Simulation summary

[PET-OMAD-S+D3(BJ) (machine-learned potential)] Ga2PAs (P3m1): elastic constant C44 = 33.31 GPa, Poisson's ratio (Hill average) = 0.277, Vickers hardness (empirical estimate) = 6.156 GPa, longitudinal speed of sound in a polycrystal = 5.184 km/s, transverse speed of sound in a polycrystal = 2.880 km/s, elastic Debye temperature = 347.7 K
[GGA-PBEsol] InGaAs2 (P3m1), on the lattice of InGaSb2: elastic constant C44 = 21.22 GPa, Poisson's ratio (Hill average) = 0.040, longitudinal speed of sound in a polycrystal = 3.306 km/s, transverse speed of sound in a polycrystal = 2.289 km/s, elastic Debye temperature = 234.5 K
[PET-OMat-S (machine-learned potential)] RuIrO3 (R3c) (remark: doubtful: it relaxed to a cell whose proportions differ from the given one's by over 8%): elastic constant C44 = 128.4 GPa
[Stillinger-Weber (force field)] trigonal HgZnS2 (P3m1): elastic constant C44 = 22.92 GPa, Poisson's ratio (Hill average) = 0.354, longitudinal speed of sound in a polycrystal = 4.498 km/s, transverse speed of sound in a polycrystal = 2.139 km/s, elastic Debye temperature = 254.4 K
[rigid-ion Morse (force field)] Zn2SnGeO6 (R3): elastic constant C44 = 105.7 GPa, Poisson's ratio (Hill average) = 0.279, longitudinal speed of sound in a polycrystal = 7.227 km/s, transverse speed of sound in a polycrystal = 4.002 km/s, elastic Debye temperature = 611.8 K
[DFT-LDA] tetragonal Pb2SSe (P4/mmm): elastic constant C44 = 18.43 GPa
[SevenNet-l3i5 (machine-learned potential)] VTaTiC3 (P3m1): elastic constant C44 = 191.4 GPa
[GFN1-xTB (tight binding)] trigonal In4Ga3AlN8 (P3m1): elastic constant C44 = 30.01 GPa, Poisson's ratio (Hill average) = 0.316, Vickers hardness (empirical estimate) = 5.503 GPa, longitudinal speed of sound in a polycrystal = 4.919 km/s, transverse speed of sound in a polycrystal = 2.550 km/s, elastic Debye temperature = 344.9 K
[GGA-PBEsol] trigonal Ga2InSbAs2 (P3m1): elastic constant C44 = 25.66 GPa, Poisson's ratio (Hill average) = 0.271, Vickers hardness (empirical estimate) = 4.498 GPa, longitudinal speed of sound in a polycrystal = 4.155 km/s, transverse speed of sound in a polycrystal = 2.329 km/s, elastic Debye temperature = 258.8 K
[GGA-PBEsol] rocksalt TiN: elastic constant C44 = 170.0 GPa; vs experimental value: C44 = 163 GPa (cubic)
[WC] cubic Rh (Fm-3m): elastic constant C44 = 204.9 GPa; vs experimental value: C44 = 184 GPa (single crystal)
[PET-OMat-S (machine-learned potential)] hexagonal SnSi2C3 (P63mc): elastic constant C44 = 108.5 GPa, Poisson's ratio (Hill average) = 0.201, Vickers hardness (empirical estimate) = 19.09 GPa, longitudinal speed of sound in a polycrystal = 8.464 km/s, transverse speed of sound in a polycrystal = 5.181 km/s, elastic Debye temperature = 735.9 K
[MACE-MPA-0 (machine-learned potential)] tetragonal TaMoIr2 (P4/mmm): elastic constant C44 = 136.8 GPa, Poisson's ratio (Hill average) = 0.307, longitudinal speed of sound in a polycrystal = 5.251 km/s, transverse speed of sound in a polycrystal = 2.772 km/s, elastic Debye temperature = 370.1 K
[SevenNet-0 (machine-learned potential)] tetragonal SrNiMnAs2 (I-4m2): elastic constant C44 = 24.66 GPa, Poisson's ratio (Hill average) = 0.313, longitudinal speed of sound in a polycrystal = 3.694 km/s, transverse speed of sound in a polycrystal = 1.927 km/s, elastic Debye temperature = 239.8 K
[DFT-LDA] cubic Ru (Fm-3m): elastic constant C44 = 284.5 GPa, Poisson's ratio (Hill average) = 0.252, longitudinal speed of sound in a polycrystal = 7.130 km/s, transverse speed of sound in a polycrystal = 4.106 km/s, elastic Debye temperature = 575.3 K; vs experimental value: Ru (P63/mmc): Debye temperature = 600 K (0 K); Ru (hcp, P63/mmc): Poisson's ratio = 0.25 (298 K, annealed), longitudinal speed of sound = 6530 m/s (293 K), transverse speed of sound = 3740 m/s
[GGA-PBE] wurtzite InSb (P63mc): elastic constant C44 = 15.65 GPa, Poisson's ratio (Hill average) = 0.279, Vickers hardness (empirical estimate) = 2.870 GPa, longitudinal speed of sound in a polycrystal = 3.396 km/s, transverse speed of sound in a polycrystal = 1.879 km/s, elastic Debye temperature = 187.9 K; vs experimental value: InSb (F-43m): longitudinal speed of sound = 3.66 km/s (298 K), transverse speed of sound = 1.91 km/s (293 K), Debye temperature = 207 K; InSb (sphalerite, F-43m): Poisson's ratio = 0.27, Vickers hardness = 2.2 GPa (50 g load)
[MACE-MPA-0 (machine-learned potential)] tetragonal LaFePS (P4/nmm): elastic constant C44 = 61.51 GPa
[PET-OMat-S (machine-learned potential)] CoRhAl2 (P4/mmm): elastic constant C44 = 118.2 GPa, Poisson's ratio (Hill average) = 0.271, longitudinal speed of sound in a polycrystal = 6.604 km/s, transverse speed of sound in a polycrystal = 3.702 km/s, elastic Debye temperature = 527.3 K
[GGA-PBE] B2 NiAl (Pm-3m): elastic constant C44 = 117.8 GPa, Poisson's ratio (Hill average) = 0.307, longitudinal speed of sound in a polycrystal = 6.576 km/s, transverse speed of sound in a polycrystal = 3.470 km/s, elastic Debye temperature = 502.9 K; vs experimental value: C44 = 112 GPa (B2, single crystal, 298 K), Poisson's ratio = 0.313 (298 K)
[PET-OMAD-S (machine-learned potential)] hexagonal HfZrN2 (P-6m2): elastic constant C44 = 140.2 GPa, Poisson's ratio (Hill average) = 0.239, longitudinal speed of sound in a polycrystal = 6.369 km/s, transverse speed of sound in a polycrystal = 3.731 km/s, elastic Debye temperature = 545.2 K
[MACE-MPA-0 (machine-learned potential)] SnPbTi2O6 (P4mm): elastic constant C44 = 25.95 GPa, Poisson's ratio (Hill average) = 0.265, longitudinal speed of sound in a polycrystal = 4.478 km/s, transverse speed of sound in a polycrystal = 2.533 km/s, elastic Debye temperature = 343.5 K
[PBEsol+D3] Cd3Hg2S3Se2 (R3m): elastic constant C44 = 11.76 GPa, Poisson's ratio (Hill average) = 0.410, longitudinal speed of sound in a polycrystal = 3.730 km/s, transverse speed of sound in a polycrystal = 1.455 km/s, elastic Debye temperature = 167.4 K
[MACE-MPA-0 (machine-learned potential)] tetragonal Cu3CoSb2 (P4mm): elastic constant C44 = 41.65 GPa, Poisson's ratio (Hill average) = 0.357, longitudinal speed of sound in a polycrystal = 4.144 km/s, transverse speed of sound in a polycrystal = 1.954 km/s, elastic Debye temperature = 262.2 K
[GGA-PBEsol] rhombohedral CdZnO2 (R3m): elastic constant C44 = 16.84 GPa, Poisson's ratio (Hill average) = 0.405, longitudinal speed of sound in a polycrystal = 4.864 km/s, transverse speed of sound in a polycrystal = 1.942 km/s, elastic Debye temperature = 273.1 K